Simulation summary

At the r2SCAN+U level, CaNiOs2O8 in Cmmm shows a plasma frequency of 2.12 eV, a rms Fermi velocity of 2.75 ×10⁵ m/s, a resistivity times mean free path of 33.3 ×10⁻¹⁶ Ω m², a lowest plasma frequency of 0.71 eV, a highest plasma frequency of 3.00 eV and a resistivity times mean free path along best axis of 19.8 ×10⁻¹⁶ Ω m².